Calculated properties

crystal, space group, system, functional, remark, result
Cd4HgO5, C2/m, +3.6% (001) biaxial strain, r²SCAN, -, unit-cell edge length a 11.57 angstrom; length of lattice vector b 3.483 angstrom; unit-cell parameter c 8.163 angstrom; ρ 8.729 g/cm³; nearest-neighbor distance averaged over all atoms 2.291 angstrom; smallest first-neighbour distance of mercury 2.294 angstrom
ScLuO3, R-3c, -, DFT-LDA, doubtful: it includes the strain energy of another functional's geometry, enthalpy of formation -3.62 eV per atom
HfCuPb, P6_3/mmc, -, r²SCAN, -, mean atomic volume 19.1 Å³/atom
copper metasilicate (CuSiO3), Pmma, "-2.4% (001) biaxial strain, out-of-plane dimension fixed", HSE06+D3(BJ), not the ground state, magnetization M 0.20 Bohr magnetons per atom